Calculated properties

At the LDA level, Pt2Ni2AgIrAl6 (space group I4mm) (remark: doubtful: it includes the strain energy of another functional's geometry) shows a mixing energy relative to PtNiAgAl3 and PtNiIrAl3 in the P4mm structure of 14.01 meV/atom.